Calculated properties

According to r2SCAN+rVV10, Mg-doped wurtzite ZnO with Mg on 75% of cation sites (σ = 0, Mg36Zn12O48 SQS (one configuration), lowest path found for P reversal of 48 f.u., no constraint on the path) has a volume per cation site (TS) of 22.93 Å³, a c/a ratio at the saddle point of 1.412 and a calculated energy band gap (at the transition state) of 3.2 eV.
At the PBEsol level, F at the Σ9 (221)[1-10] symmetric tilt grain boundary in fcc Ir (one solute atom per 0.89 nm²) (remark: the same calculation in r2SCAN missed its lab check) shows an E_seg,min (from a bulk Ir substitutional site, negative if bound) of -1.73 eV.
According to LAK, Zr2Ir [#140] (cell and coordinates from the r²SCAN meta-GGA) (remark: the lattice has imaginary phonons at 295 K in one or more functionals) has a G/A (ballistic) across (001) of 0.500 ×10¹⁵ S/m², a G/A (ballistic) across (100) of 0.516 ×10¹⁵ S/m², a G/A (ballistic) across (110) of 0.515 ×10¹⁵ S/m², a G/A (ballistic) across (101) of 0.531 ×10¹⁵ S/m² and a G/A (ballistic) across (111) of 0.531 ×10¹⁵ S/m².
According to r2SCAN, an O atom (bonded to 2 Ga and 1 Zn; 4.00 Å from the defect) at an O vacancy (charge 0; the missing O was bonded to 3 Ga; nearest metals Ga at 1.6 Å, Ga at 1.8 Å, Ga at 2.4 Å, Zn at 2.7 Å and Ga at 3.5 Å) in amorphous multicomponent oxide with In, Ga and Zn cations in a mole ratio of 1:2:1 (remark: such values missed their lab check; a learned potential made the glass) has an electric quadrupole coupling constant C_Q of the O-17 nucleus of 4.69 MHz and a ηQ of 0.54.
According to LAK on r2SCAN geometries, an O atom (bonded to 2 Ga and 1 Zn; 2.35 Å from the defect) at an O vacancy holding one H (charge -1; as H on metal; the missing O was bonded to 1 In and 2 Ga; nearest metals Ga at 1.6 Å, In at 2.1 Å, Ga at 2.5 Å, Zn at 3.4 Å and In at 3.5 Å) in amorphous InGaZnO4 of low density (5.53 g/cm³) (remark: such values missed their lab check; a learned potential made the glass; metals trap two of the electrons, and in HSE06 such forms are almost never as stable as charge +1; includes a lasting rearrangement of the glass) has an electric quadrupole coupling constant C_Q of the O-17 nucleus of 4.60 MHz.
According to r2SCAN, migration of the Ag interstitial in Ge (path: the lowest for long-range travel, charge +1) (remark: this method missed its lab check) has a ΔP_min, lowest principal value of the transition-state elastic dipole tensor less the orientational average of the ground-state one (P > 0 for expansion) of -1.5 eV, an intermediate principal value of the saddle-point elastic dipole tensor relative to the orientation-averaged ground state (positive = expansive) of 3.0 eV and a largest principal value of the saddle-point elastic dipole tensor relative to the orientationally averaged ground-state dipole tensor (positive for lattice expansion) of 3.0 eV.
At the optB88-vdW//rev-vdW-DF2 level, the decomposition of chemisorbed or physisorbed CH3N to surface-bound CH3 and N on Ni/Si-terminated NiSi(111) (remark: the same calculation in rev-vdW-DF2 missed its lab check) shows an activation energy from the adsorbed reactant of 2.15 eV.
According to rev-vdW-DF2//r2SCAN+rVV10, the reaction Hf* + TMEDA(g) → Hf(TMEDA)* (TMEDA = tetramethylethylenediamine) at a top Hf atom (originally bonded to already come out onto the surface, 6.3 Å from its site, and has 6 F) on fluorinated monoclinic HfO2(-111), with 18.3 F per nm² (in a rebuilt form of the surface, 1.31 nm² cell) (remark: not checked against measurements; the surface has many rebuilt forms, and lower ones may exist; the surface is metastable, as it has a lower form) has a reaction energy of ligand uptake of -2.40 eV.